CaSn₂ (space group R3̄m, no. 166) was studied in DFT (PBEsol), where its density of states within about 0.4 eV of the Fermi level equals 0.221 states/eV per atom.
Within DFT (PBEsol), ZrPt2Si2 (space group P4/nmm) is found to have a density of states within about 0.4 eV of the Fermi level of 0.435 states/eV per atom.
Within BEEF-vdW, Co₂AgCu₂ (space group R3m, no. 160) is found to have a density of states within about 0.4 eV of the Fermi level of 0.860 states/eV per atom, a spin polarisation near the Fermi level of -65.73 % and a largest spin moment on one atom of 1.708 μB.
CoNi₄Ag₃ (space group Cmmm, no. 65) was studied in HSE06 hybrid DFT (remark: doubtful: the cells may be in different spin or electronic states, so their differences needn't come from the stated change), where its density of states within about 0.4 eV of the Fermi level equals 0.303 states/eV per atom and its spin polarisation near the Fermi level equals -21.74 %.
A Pd(Ge) center in Fe₃Ge (space group Pm3̄m, no. 221) (1 of 8 replaced) was studied in BEEF-vdW, where its density of states within about 0.4 eV of the Fermi level equals 0.715 states/eV per atom, its spin polarisation near the Fermi level equals -40.25 % and its largest spin moment on one atom equals 2.364 μB.
MoW3Au8 (space group Imm2) was studied in WC, where its density of states within about 0.4 eV of the Fermi level equals 0.772 states/eV per atom.
A Ca(K) center in a sheet of KOsOCl₄ (1 of 4 replaced) was studied in r2SCAN meta-GGA, where its density of states within about 0.4 eV of the Fermi level equals 0.476 states/eV per atom, its spin polarisation near the Fermi level equals -32.09 % and its largest spin moment on one atom equals 0.184 μB.
Within HSE06 hybrid DFT, MnSn2 (space group I4/mcm) is found to have a density of states within about 0.4 eV of the Fermi level of 0.423 states/eV per atom, a spin polarisation near the Fermi level of -21.19 % and a largest spin moment on one atom of 4.105 μB. In the lab, MnSn2 (I4/mcm) shows an ordered moment of 2.33 μB (tetragonal, for Mn, 4.2 K).
A neutral V(Zr) center in ZrAgCu (space group P6̄m2, no. 187) (36-atom supercell) was studied in HISS, where its density of states within about 0.4 eV of the Fermi level equals 0.541 states/eV per atom.
Within HSE06 hybrid DFT, a neutral Hᵢ center in Ti₄MnSe₈ (space group I4̄m2, no. 119) (26-atom supercell) is found to have a density of states within about 0.4 eV of the Fermi level of 0.078 states/eV per atom, a spin polarisation near the Fermi level of 69.60 %, a net spin moment of the cell of 13 μB and a largest spin moment on one atom of 4.352 μB.
A neutral Cr vacancy in TiCrC (space group R3m) (36-atom cell) was studied in MS1, where its density of states within about 0.4 eV of the Fermi level equals 0.745 states/eV per atom.
A neutral V(Ga) center in Pt₆AuGa (space group P4/mmm, no. 123) (32-atom supercell) was studied in HSEsol, where its density of states within about 0.4 eV of the Fermi level equals 0.683 states/eV per atom.
Pd₂In₃ (space group C2/m, no. 12) was studied in r2SCAN meta-GGA, where its density of states within about 0.4 eV of the Fermi level equals 0.264 states/eV per atom.
Within r2SCAN+rVV10, W substituting for Mo in V5MoFe2 (space group I4/mmm) (1 in 4) is found to have a density of states within about 0.4 eV of the Fermi level of 0.650 states/eV per atom.
LaNi₃PtGa₆ (space group Amm2, no. 38) was studied in DFT (PBEsol), where its density of states within about 0.4 eV of the Fermi level equals 0.405 states/eV per atom, its highest zone-centre vibration of the computed cell equals 235.3 cm⁻¹ and its energy of mixing from LaPt4Ga6 and LaNi4Ga6 in the P-6m2 structure equals -3.114 meV/atom.
Sc₃Ir₂Cu (space group Cmmm, no. 65) was studied in r2SCAN+SOC, where its density of states within about 0.4 eV of the Fermi level equals 0.488 states/eV per atom.
A neutral Sc(Ga) center (14-fold site) in ScCoGa₃ (space group Pm3̄m, no. 221) (30-atom supercell) was studied in r2SCAN-L, where its density of states within about 0.4 eV of the Fermi level equals 0.574 states/eV per atom.
Within r2SCAN meta-GGA, B substituting for Sn in alpha-SnO (space group P4/nmm) (1 in 16) is found to have a density of states within about 0.4 eV of the Fermi level of 0.100 states/eV per atom.
A Si(Al) center (13-fold site) in Ti₆Pt₇Al₁₆ (space group Fm3̄m, no. 225) (1 of 16 replaced) was studied in r2SCAN meta-GGA, where its density of states within about 0.4 eV of the Fermi level equals 0.286 states/eV per atom.
Within r2SCAN meta-GGA, a neutral Oᵢ center in Ge₂Si₅C (space group Amm2, no. 38) (32-atom supercell) is found to have a density of states within about 0.4 eV of the Fermi level of 0.061 states/eV per atom.
Within r2SCAN meta-GGA, a Zn(Al) center in IrAl₂O₆ (space group P4₂/mnm, no. 136) (1 of 8 replaced) is found to have a density of states within about 0.4 eV of the Fermi level of 0.426 states/eV per atom.
Zn substituting for In in La3RhAg2In3 (space group P31m) (1 in 9) was studied in r2SCAN+SOC, where its density of states within about 0.4 eV of the Fermi level equals 0.832 states/eV per atom.
Fe substituting for Ni in Ni4AgIn (space group F-43m) (1 in 16) was studied in DFT (PBEsol), where its density of states within about 0.4 eV of the Fermi level equals 1.009 states/eV per atom, its spin polarisation near the Fermi level equals -4.75 %, its net spin moment of the cell equals 3.305 μB and its largest spin moment on one atom equals 2.572 μB.
Within HSE12s, a neutral V(Zr) center (site 3 of 3) in Zr₁₀Ga₆N (space group P3̄1m, no. 162) (34-atom supercell) is found to have a density of states within about 0.4 eV of the Fermi level of 0.636 states/eV per atom.